Simulation summary

With r²SCAN, we obtain for SnGaY4N [Cmcm] a λ at the reflectance dip of 410 nm and a reflectance R(λ_dip) of 34 %.
Calculations on Rh3Zr2Mg [P4/mmm] with r²SCAN yield a λ at the reflectance dip of 500 nm and a reflectance R(λ_dip) of 40 %.
With r²SCAN+rVV10, we obtain for Y3AsTe2 [P-3m1] a λ at the reflectance dip of 670 nm and a reflectance R(λ_dip) of 10 %.
With r²SCAN, we obtain for Ni4Ca3Si4N3 [I4/mmm] a λ at the reflectance dip of 410 nm and a reflectance R(λ_dip) of 28 %.
With r²SCAN, we obtain for AuMgCa2N [P4/mmm] a λ at the reflectance dip of 610 nm and a reflectance R(λ_dip) of 17 %.
With r²SCAN, we obtain for C14 Mg2Y a λ at the reflectance dip of 570 nm and a reflectance R(λ_dip) of 45 %.
Calculations on ScZnGa4 [Immm] with r²SCAN yield a λ at the reflectance dip of 600 nm and a reflectance R(λ_dip) of 67 %.
Calculations on 2H-AgNiO2 [P63/mmc] with r²SCAN+U yield a λ at the reflectance dip of 480 nm and a reflectance R(λ_dip) of 16 %.
With r²SCAN, we obtain for CuRh2Sr [R3m] a λ at the reflectance dip of 700 nm and a reflectance R(λ_dip) of 46 %.
With r²SCAN, we obtain for InCuMg [Pnma] a λ at the reflectance dip of 500 nm and a reflectance R(λ_dip) of 46 %.
Calculations on Ir8Nb [I4/mmm] with r²SCAN yield a λ at the reflectance dip of 540 nm and a reflectance R(λ_dip) of 65 %.
Calculations on ZnRuMg [Imma] with r²SCAN yield a λ at the reflectance dip of 740 nm and a reflectance R(λ_dip) of 51 %.
Calculations on SnPt6Sc [P4/mmm] with r²SCAN yield a λ at the reflectance dip of 580 nm and a reflectance R(λ_dip) of 55 %.
With r²SCAN, we obtain for Pt9HfMg2 [P4/mmm] a λ at the reflectance dip of 680 nm and a reflectance R(λ_dip) of 52 %.
With r²SCAN, we obtain for PtCaBaSi3 [Fmmm] a λ at the reflectance dip of 490 nm and a reflectance R(λ_dip) of 33 %.
With r²SCAN, we obtain for Zn3Rh4Zr2 [C2/m] a λ at the reflectance dip of 420 nm and a reflectance R(λ_dip) of 46 %.
With r²SCAN, we obtain for Sc2MoInC [P4/mmm] a λ at the reflectance dip of 460 nm and a reflectance R(λ_dip) of 44 %.
Calculations on Ru2HfSc2 [Cmmm] with r²SCAN yield a λ at the reflectance dip of 460 nm and a reflectance R(λ_dip) of 41 %.
Calculations on Mg2AgSn [P4/mmm] with r²SCAN yield a λ at the reflectance dip of 620 nm and a reflectance R(λ_dip) of 60 %.
Calculations on Sn2Au4MgBa [R-3m] with r²SCAN yield a λ at the reflectance dip of 500 nm and a reflectance R(λ_dip) of 58 %.
With r²SCAN, we obtain for Zn9Cu2Sc [I41/amd] a λ at the reflectance dip of 510 nm and a reflectance R(λ_dip) of 57 %.
Calculations on AlAuTe [C2/m] with r²SCAN+rVV10 yield a λ at the reflectance dip of 500 nm and a reflectance R(λ_dip) of 42 %.
Calculations on VW2Ir3 [Pmmm] with r²SCAN yield a λ at the reflectance dip of 610 nm and a reflectance R(λ_dip) of 55 %.
With r²SCAN, we obtain for Sc2ZrRh3Ge3 [Amm2] a λ at the reflectance dip of 550 nm and a reflectance R(λ_dip) of 46 %.
With r²SCAN+rVV10, we obtain for bismuth phosphide [C2/m] a λ at the reflectance dip of 400 nm and a reflectance R(λ_dip) of 48 %.
Calculations on Al3Ni2Ca [P6/mmm] with r²SCAN yield a λ at the reflectance dip of 520 nm and a reflectance R(λ_dip) of 43 %.
With r²SCAN+rVV10, we obtain for Mg2Bi [P4/nmm] a λ at the reflectance dip of 720 nm and a reflectance R(λ_dip) of 44 %.
With r²SCAN, we obtain for Pt4ScLa2Ge3 [P-4m2] a λ at the reflectance dip of 400 nm and a reflectance R(λ_dip) of 37 %.
With r²SCAN+rVV10, we obtain for Y4Te3S [Cmmm] a λ at the reflectance dip of 400 nm and a reflectance R(λ_dip) of 20 %.
With r²SCAN, we obtain for Sn2Pt [Pnnm] a λ at the reflectance dip of 580 nm and a reflectance R(λ_dip) of 44 %.
With r²SCAN, we obtain for Sc2Ru3Sn [Cmmm] a λ at the reflectance dip of 720 nm and a reflectance R(λ_dip) of 38 %.
With r²SCAN, we obtain for AuPd9Ta2 [P4/mmm] a λ at the reflectance dip of 430 nm and a reflectance R(λ_dip) of 59 %.